First-principles data

crystal	symmetry	method	lowest optical phonon at the zone centre (negative if imaginary) [cm⁻¹]
Hf2AuNiCu2In2	P-4m2	SevenNet-l3i5 (machine-learned potential)	35.61
intermetallic SrMg$_5$	P6/mmm, #191	BLYP	72.98
HfNF	R$\bar{3}$m, #166	SevenNet-0 (machine-learned potential)	95.12
Mg$_2$Zr$_4$CN	P$\bar{3}$m1, #164	PET-OMAD-S (machine-learned potential)	40.09
intermetallic WRh	Pmma, #51	DFT-PBEsol	61.84
intermetallic Ti$_5$Co	Cmmm, #65	PET-OMat-S (machine-learned potential)	82.20
Hf$_2$ZrCo$_4$Ge$_2$Si$_2$	Immm, #71	PET-OMat-S (machine-learned potential)	64.86
nickel aluminum boride (NiAl$_2$B$_2$)	P4/mbm, #127	SevenNet-0 (machine-learned potential)	118.3